First-principles data

Calculations on a neutral Se vacancy in a sheet of GeSb2SeTe3 (28-atom cell, from the pure elements) with DFT-PBEsol yield a defect formation energy of 1.72 eV.

Calculations on the (10-11) surface of NiFe (space group R-3m) (4.3 Å film) with EAM (force field) yield a γ_surf of 1.75 J/m².

With MACE-MPA-0 (machine-learned potential), we obtain for ScInSi2O7 (space group C2) a bulk modulus B0 of 150 GPa.

Calculations on a 2D form of Fe2AsCl (space group P4mm) (1L) with rev-vdW-DF2 yield an avg. NN distance rNN of 2.425 Å, a z_max − z_min of the atomic positions of 3.467 Å and a cell parameter a of 3.416 Å.

Calculations on the (100) surface of Pt2Mo-type VNi2 (space group Immm) (6.3 Å film) with DFT (LDA) yield a near-Fermi-level density of states (DOS, window half-width ≈ 0.2 eV) of 1.239 states/eV per atom.

Calculations on a sheet of In4Ga2Se3S3 with DFT-PBEsol yield an EA of 4.60 eV.

Calculations on a (111) slab of diruthenium phosphide (Ru2P) (space group Fm-3m) (t_film = 6.3 Å) with DFT (LDA) yield a near-Fermi-level density of states (DOS, window half-width ≈ 0.2 eV) of 1.463 states/eV per atom.

With DFT (LDA), we obtain for the Ga2AlPAs2(010) surface (space group Imm2) (t_film = 17.8 Å) (remark: doubtful: it includes the strain energy of another functional's geometry) a γ_surf of 0.82 J/m².

Calculations on the Sc4InN5(100) surface (space group C2/m) (t_film = 4.6 Å) with MACE-MPA-0+D3(BJ) (machine-learned potential) yield a γ_surf of 3.30 J/m².

Calculations on CsH2AsO4 (space group P21/m) with AM05 yield an average electron effective mass of 0.53 m_0.

With DFT-PBE, we obtain for Fe3CoNi2 (space group Pmmm) a ΔHf of -0.02 eV/atom.

Calculations on SiGe (space group Pm) with DFT-PBE yield a computed bandgap energy of 0.30 eV. In the lab, Si0.5Ge0.5 (alloy, amorphous) shows an optical gap of 1.43 eV (film, hydrogenated a-Si,Ge:H, about 50 at.% Ge, magnetron sputtered, Tauc plot).

Calculations on SrCaAu4O8 (space group I-4) with DFT-PBEsol yield a transverse elastic wave velocity in the polycrystal of 2.245 km/s and a ΘD (elastic) of 315.4 K.

Calculations on LiFeP (space group P4/nmm) with DFT-r2SCAN yield a near-Fermi-level density of states (DOS, window half-width ≈ 0.4 eV) of 0.470 states/eV per atom.

With DFT-PBEsol, we obtain for the Ti3Cr2N5(100) surface (space group C2/m) (t_film = 12.6 Å) a near-Fermi-level density of states (DOS, window half-width ≈ 0.2 eV) of 0.484 states/eV per atom, a spin polarisation of the electronic states near the Fermi level of 13.65 % and a maximum site-projected spin moment of 1.921 μB.

With revPBE+D3(BJ), we obtain for the (010) surface of PbGeO4 (space group Cmmm) (6.9 Å film) an EA of 7.05 eV.